Calculated properties

Task: estimate the DFT (r2SCAN) result for IrInGe (P4/nmm).
Answer: plasma frequency 6.21 eV, rms Fermi velocity 8.08 ×10⁵ m/s, resistivity times mean free path 10.8 ×10⁻¹⁶ Ω m², lowest plasma frequency 5.42 eV, highest plasma frequency 6.57 eV and resistivity times mean free path along best axis 9.79 ×10⁻¹⁶ Ω m²

Q: What does r²SCAN+rVV10 give for Cu2Te3Zr (C2/m, No. 12)?
A: The plasma frequency is 0.33 eV, the rms Fermi velocity is 2.17 ×10⁵ m/s, the lowest plasma frequency is 0.19 eV, the highest plasma frequency is 0.49 eV and the resistivity times mean free path along best axis is 549 ×10⁻¹⁶ Ω m².

Task: estimate the DFT (r2SCAN) result for TiZn4 (Imma, No. 74).
Answer: plasma frequency 3.72 eV, rms Fermi velocity 3.77 ×10⁵ m/s, resistivity times mean free path 15.7 ×10⁻¹⁶ Ω m², lowest plasma frequency 3.48 eV, highest plasma frequency 4.13 eV and resistivity times mean free path along best axis 14.4 ×10⁻¹⁶ Ω m²

Task: estimate the r²SCAN+rVV10 result for SSe3Te3Y8 (R-3m, No. 166).
Answer: plasma frequency 2.22 eV, rms Fermi velocity 3.82 ×10⁵ m/s, resistivity times mean free path 42.7 ×10⁻¹⁶ Ω m², lowest plasma frequency 1.65 eV, highest plasma frequency 2.46 eV and resistivity times mean free path along best axis 35.5 ×10⁻¹⁶ Ω m²

Q: What does DFT (r2SCAN) give for Ga2TaZn (P4/mmm, No. 123)?
A: The plasma frequency is 6.87 eV, the rms Fermi velocity is 7.93 ×10⁵ m/s, the resistivity times mean free path is 8.98 ×10⁻¹⁶ Ω m², the lowest plasma frequency is 6.81 eV, the highest plasma frequency is 6.98 eV and the resistivity times mean free path along best axis is 8.91 ×10⁻¹⁶ Ω m².

Task: estimate the DFT (r2SCAN) result for Fe4V (P42/m, No. 84).
Answer: plasma frequency 3.76 eV, rms Fermi velocity 4.27 ×10⁵ m/s, resistivity times mean free path 16.1 ×10⁻¹⁶ Ω m², lowest plasma frequency 3.70 eV, highest plasma frequency 3.86 eV and resistivity times mean free path along best axis 15.4 ×10⁻¹⁶ Ω m²

Task: estimate the DFT (r2SCAN) result for AuLa2Rh2 (P4/mbm, No. 127).
Answer: plasma frequency 3.36 eV, rms Fermi velocity 3.77 ×10⁵ m/s, resistivity times mean free path 18.1 ×10⁻¹⁶ Ω m², lowest plasma frequency 3.26 eV, highest plasma frequency 3.54 eV and resistivity times mean free path along best axis 17.0 ×10⁻¹⁶ Ω m²

Task: estimate the DFT (r2SCAN) result for TiV2Cr (P4/mmm).
Answer: plasma frequency 4.94 eV, rms Fermi velocity 3.36 ×10⁵ m/s, resistivity times mean free path 7.51 ×10⁻¹⁶ Ω m², lowest plasma frequency 4.42 eV, highest plasma frequency 5.18 eV and resistivity times mean free path along best axis 6.72 ×10⁻¹⁶ Ω m²

Q: What does DFT (r2SCAN) give for GaIr2Y2 (Immm, No. 71)?
A: The plasma frequency is 3.53 eV, the rms Fermi velocity is 4.37 ×10⁵ m/s, the resistivity times mean free path is 19.2 ×10⁻¹⁶ Ω m², the lowest plasma frequency is 2.44 eV, the highest plasma frequency is 4.87 eV and the resistivity times mean free path along best axis is 11.4 ×10⁻¹⁶ Ω m².

Q: What does DFT (r2SCAN) give for AgMnOTe (P4/nmm, No. 129)?
A: The plasma frequency is 3.63 eV, the rms Fermi velocity is 6.74 ×10⁵ m/s, the resistivity times mean free path is 27.3 ×10⁻¹⁶ Ω m², the lowest plasma frequency is 0.11 eV, the highest plasma frequency is 4.44 eV and the resistivity times mean free path along best axis is 18.2 ×10⁻¹⁶ Ω m².

Q: What does DFT (r2SCAN) give for AlGa3Pd4 (R3, No. 146)?
A: The plasma frequency is 4.41 eV, the rms Fermi velocity is 6.55 ×10⁵ m/s, the resistivity times mean free path is 17.3 ×10⁻¹⁶ Ω m², the lowest plasma frequency is 4.29 eV, the highest plasma frequency is 4.46 eV and the resistivity times mean free path along best axis is 16.9 ×10⁻¹⁶ Ω m².

Task: estimate the DFT (r2SCAN) result for Al3O2Y9 (P-3m1, No. 164).
Answer: plasma frequency 2.50 eV, rms Fermi velocity 3.00 ×10⁵ m/s, resistivity times mean free path 25.3 ×10⁻¹⁶ Ω m², lowest plasma frequency 2.17 eV, highest plasma frequency 2.66 eV and resistivity times mean free path along best axis 22.1 ×10⁻¹⁶ Ω m²

Q: What does DFT (r2SCAN) give for Hf2Ni4P4Zr (Pm, No. 6)?
A: The plasma frequency is 1.14 eV, the rms Fermi velocity is 2.05 ×10⁵ m/s, the resistivity times mean free path is 89.7 ×10⁻¹⁶ Ω m², the lowest plasma frequency is 0.94 eV, the highest plasma frequency is 1.29 eV and the resistivity times mean free path along best axis is 76.0 ×10⁻¹⁶ Ω m².

Task: estimate the DFT (r2SCAN) result for CaMgAu2Ga (I-4m2).
Answer: plasma frequency 5.78 eV, rms Fermi velocity 7.54 ×10⁵ m/s, resistivity times mean free path 11.9 ×10⁻¹⁶ Ω m², lowest plasma frequency 5.58 eV, highest plasma frequency 5.88 eV and resistivity times mean free path along best axis 11.0 ×10⁻¹⁶ Ω m²

Q: What does DFT (r2SCAN) give for Au3Ca2Ge2In4 (Cmmm, No. 65)?
A: The plasma frequency is 5.07 eV, the rms Fermi velocity is 8.04 ×10⁵ m/s, the resistivity times mean free path is 16.2 ×10⁻¹⁶ Ω m², the lowest plasma frequency is 3.70 eV, the highest plasma frequency is 5.85 eV and the resistivity times mean free path along best axis is 12.2 ×10⁻¹⁶ Ω m².

Task: estimate the DFT (r2SCAN) result for MgS4Ti2 (C2/m, No. 12).
Answer: plasma frequency 0.97 eV, rms Fermi velocity 1.71 ×10⁵ m/s, resistivity times mean free path 98.0 ×10⁻¹⁶ Ω m², lowest plasma frequency 0.76 eV, highest plasma frequency 1.12 eV and resistivity times mean free path along best axis 80.9 ×10⁻¹⁶ Ω m²